According to r²SCAN, a P dopant on a Si site complexed with a P dopant on a Si site in β-N₄Si₃ (space group P6₃/m) (N↑ − N↓ equivalent to 1 μB at q = -1 and 0 μB at q = -2) (remark: it has rearranged away from the named sites; one charge is never the lowest (negative U); such energies were too low in their lab check) has a vertical optical transition energy for electron ionization at q = -2 of 2.59 eV, an E_em^vert (h⁺ capture, initial q = -2) of 2.40 eV and a vertical optical transition energy for hole ionization at q = -1 of 4.95 eV.

At the r2SCAN on HSE06 geometries level, Nb on Ga's site in wurtzite GaN (space group P63mc) (charge +1, spin 1/2, about C1 symmetry, nucleus: Ga with 4 N at 1.93 to 1.96 Å, 3.28 Å from the atom with the most spin, the higher in isotropic coupling's size of 2 such) shows a C_Q(⁶⁹Ga) of 10.1 MHz and an atomic spin population (Voronoi partitioning) of 0.012 electrons.

At the r2SCAN+rVV10//rev-vdW-DF2 level, the reaction COH* → CO* + H* on Al-terminated D023-ZrAl3(110) (remark: the same calculation in rev-vdW-DF2 missed its lab check) shows a forward activation barrier from the adsorbed reactant of 0.63 eV.

At the HSE level, the C self-interstitial complexed with a Be substitutional in diamond (C) (charge -1, spin 1/2, about C1 symmetry, nucleus: C with 2 C at 1.25 to 1.34 Å and 1 Be at 1.59 Å, part of the defect and with the most spin) (remark: this charge is never the stable one) shows an isotropic ¹³C hyperfine coupling constant of 146 MHz, a b(¹³C) (where A∥ = a + 2b) of 72.3 MHz, an atomic spin population (Voronoi partitioning) of 0.641 electrons, a site-projected net spin of s character (PAW sphere) of 0.033 electrons and a net p-electron spin within the atom's projector augmented-wave sphere of 0.417 electrons.

At the RPBE level, the Si adatom on Si-terminated C11b MoSi2(101) (ideal cut, lowest-energy termination) (remark: the same calculation in r2SCAN missed its lab check on pure metals' adatoms; this ideal face wouldn't be stable in equilibrium) shows a barrier height for migration along the [010] direction of 0.38 eV and a migration barrier perpendicular to [010] of 0.54 eV.

According to r2SCAN on HSE06 geometries, a Cr dopant on an Al site in sapphire (Al₂O₃) (charge -2, spin 5/2, about C3 symmetry, nucleus: Cr with 3 O at 2.01 Å, part of the defect and with the most spin) has an atomic spin population (Voronoi partitioning) of 4.334 electrons.

At the HSE06 on r2SCAN geometries level, an extra Ni atom in amorphous SrTiO3 (charge +2, mean over cells) (remark: not checked against measurements; a learned potential made the glass) shows an effective migration barrier over 10 Å, measured from the lowest site of 2.20 eV.

According to r²SCAN, an O atom (bonded to 1 Ga and 3 Zn; 3.34 Å from the defect) at interstitial H (charge -1; as H on metal; nearest metals Zn at 1.7 Å, Zn at 1.8 Å, Zn at 2.9 Å, Zn at 3.0 Å and Ga at 3.1 Å) in a-GaZnO (Ga:Zn = 1:5) (remark: such values missed their lab check; a learned potential made the glass; usually not the lowest form at this charge) has an oxygen-17 quadrupolar coupling C_Q of -2.41 MHz and a η_Q of 0.59.

At the LDA on r2SCAN+rVV10 geometries level, a t-Hf₀.₅Zr₀.₅O₂ (101) slab in vacuum (P42/nmc, 6 cation layers) (indexed on a 3.6 × 3.6 × 5.2 Å cell, Hf and Zr in alternate planes, with 2 H2O taken up on each face, doped with 2 N for O and 1 O vacancy per 45 Å² cell, dopants in the second cation layer at the face with the higher vacuum level before doping) (remark: the same calculation in r2SCAN+rVV10 missed its lab check; includes a lasting rearrangement of the host) shows a segregation energy relative to dopants at the film center (negative when segregation is favored) of -0.013 eV per N.

At the PBEsol ΔSCF on r2SCAN+rVV10 geometries level, an O atom (in C5HF6O2; bonded to C, and to In of the surface; one of 2 alike) of reacted hexafluoroacetylacetone (enol) (split into C5HF6O2 (on In) and H (on O)) on fluorinated bixbyite In2O3(111), with 3.4 bridging F per nm² (coverage 0.56 per nm²) (remark: not checked against measurements; other products may be lower) shows an O 1s chemical shift relative to O bonded to C in gas-phase Hhfac of -1.29 eV.

According to r²SCAN, a Ga atom (bonded to 5 O; 3.94 Å from the defect) at an O vacancy (charge 0; the missing O was bonded to 3 Ga; nearest metals Ga at 1.6 Å, Ga at 2.0 Å, Ga at 2.1 Å, In at 3.3 Å and Ga at 3.4 Å) in amorphous In-Ga oxide (In:Ga = 1:2) (remark: such values missed their lab check; a learned potential made the glass; includes a lasting rearrangement of the glass) has a ⁷¹Ga quadrupole coupling C_Q (eQV_zz/h) of -23.7 MHz and a η_Q of 0.56.

According to HSE, a C atom (bonded to 3 C at 1.51 to 1.53 Å; 0.5 Å from the defect's centre; 6.4 Å into the 4H-SiC from the interface) at a Si vacancy (charge +2; 6.8 Å into the 4H-SiC from the interface) in a stack of SiO₂ film on (112̄0)-oriented 4H-SiC (remark: one small model of the interface; atoms move off their sites) has a q_IAO(C) in the ground state of 0.17 e.

At the r2SCAN+rVV10 level, a C atom (bonded to H, 2 C and Hf, and to Rh of the surface) of intact adsorbed HfCp(NMe2)3 on uncovered (111) face of rhodium (at a coverage of 1.01/nm²) (remark: partly dissociated, with a bond stretched by over 18%) shows an internuclear distance of the carbon-hydrogen bond of 1.12 Å, a minimum bond distance r_min(C–C) of 1.49 Å, a maximum C–C bond length of 1.52 Å, an internuclear distance of the carbon-hafnium bond of 2.54 Å, a C–Rh bond length to the surface of 2.18 Å and a height relative to the topmost heavy atom of the surface before adsorption of 2.1 Å.

At the LAK on r2SCAN geometries level, an In atom (bonded to 6 O; 3.13 Å from the defect) at an O vacancy holding two H (charge 0; as two H on metals; the missing O was bonded to 1 In and 2 Ga; nearest metals Ga at 2.1 Å, In at 2.1 Å, Ga at 2.4 Å, Ga at 3.2 Å and In at 3.7 Å) in amorphous In-Ga-Zn oxide (In:Ga:Zn = 3:2:1) (remark: such values missed their lab check, which had only other elements; a learned potential made the glass; the sign means little, as η is near 1) shows a ¹¹⁵In nuclear quadrupole coupling constant (C_Q) of 178 MHz.

At the r2SCAN+rVV10 level, Y+W co-substituted HfO₂ with the tetragonal P42/nmc structure (cation-site fractions: 12.5% Y, 6.25% W) (zero external stress, random alloy modelled by one Hf₂₆Y₄W₂O₆₄ SQS) (remark: the tetragonal cell is distorted, and is tetragonal only on average) shows an effective coordination number of Y of 7.5, a mean bond length at Y sites of 2.305 Å, an effective coordination number of Hf of 6.7, a mean bond length at Hf sites of 2.139 Å, an effective coordination number of W of 5.1 and a mean bond length at W sites of 1.874 Å.

At the optB88-vdW on rev-vdW-DF2 geometries level, an ordered monolayer of the amine C18H39N (R-NH2 → RNH2*, R = octadecyl) on clean (110) facet of NiAl (4.33 molecules/nm², 1 per cell) (remark: not checked against measurements) shows a per-molecule reaction energy ΔE_r (from the uncoated surface and gaseous reactant, ΔE_r < 0 favorable) of -2.86 eV.

According to optB88-vdW//rev-vdW-DF2, the surface step AlH₂(N(CH₃)₃)* → AlH(N(CH₃)₃)* + H* on the Pt(111) surface (remark: this method puts whole depositions too far uphill; a pose with a barely broken bond is lower) has a reaction energy with each species adsorbed separately of -3.28 eV.

At the HSE06 on r2SCAN+rVV10 geometries level, wurtzite GaN with Mg on 16.7% of the cation sites and Hf on 16.7% of the cation sites ((0001) film at +2% biaxial strain, one quasi-random Ga32Mg8Hf8N48 cell, uniform polarization reversal through the layered hexagonal structure) shows a computed VBM–CBM gap (at the transition state) of 2.65 eV.

According to HSE, Tc on Ti's site in rutile TiO2 (space group P42/mnm) (net spin 2 μB at charge -1 and 3 μB at charge -2) (remark: depends on the cell's size; such energies were too low in their lab check) has a vertical optical transition energy for electron ionization at q = -2 of 1.26 eV.

According to LAK on r2SCAN geometries, an O atom (bonded to 2 Ga and 2 Zn; 3.24 Å from the defect) at an O vacancy (charge +2; the missing O was bonded to 1 In, 1 Ga and 2 Zn; nearest metals Ga at 1.9 Å, Zn at 2.3 Å, Zn at 2.3 Å, In at 2.8 Å and Zn at 3.4 Å) in amorphous In-Ga-Zn-O (In:Ga:Zn = 1:3:2) (remark: such values missed their lab check; a learned potential made the glass) has an oxygen-17 quadrupolar coupling C_Q of 2.59 MHz.

At the harmonic transition-state theory on optB88-vdW//rev-vdW-DF2 level, RuO₄* → RuO₃* + O* on Ru(101̄5) precovered with 14.8 H/nm² (slab area 1.35 × 10⁻¹⁴ cm² per cell) (remark: the same calculation in rev-vdW-DF2 missed its lab check on clean surfaces' barriers; the layer has a lower arrangement that the search missed; may be too fast, as any rise to the separated fragments isn't counted; further bonds break past the saddle) shows a base-10 logarithm of the reaction probability per incident gas molecule at 300 °C, if not blocked by the layer of 0.0.

At the LDA level, (Sr, Ge) co-doped layered hexagonal AlN with 8.33% Sr and 8.33% Ge on the cation sites, layers held flat (zero external stress, random alloy modelled by one Al₄₀Sr₄Ge₄N₄₈ SQS) (remark: not checked against measurements) shows a lattice constant a of 3.360 Å and a c lattice parameter of 4.243 Å.

According to r²SCAN, an O atom (bonded to 2 In and 3 Zn; 3.85 Å from the defect) at interstitial H (charge +1; as a hydroxyl; nearest metals Ga at 2.6 Å, In at 2.7 Å, In at 2.8 Å, In at 2.9 Å and Zn at 3.3 Å) in amorphous In-Ga-Zn oxide (In:Ga:Zn = 5:1:6) (remark: not checked against measurements; a learned potential made the glass; without the cell's charged background, about 0.2 eV higher per unit of positive charge; with the core hole its sign may differ) has an initial-state O 1s core-level shift (CLS) from the mean O binding energy in the defect-free film of 0.11 eV and an O 1s binding energy shift without final-state effects, relative to the same atom in the absence of the defect of 0.04 eV.

According to PBEsol ΔSCF on r2SCAN geometries, O on P's site next to P on In's site in zinc-blende InP (space group F-43m) (charge +1, atom: P with 3 P at 2.25 Å, part of the defect) (remark: such values missed their lab check, which had only other elements; one k-point can split like atoms by about 0.3 eV) has a P 2p core-level shift relative to the perfect crystal of 1.85 eV.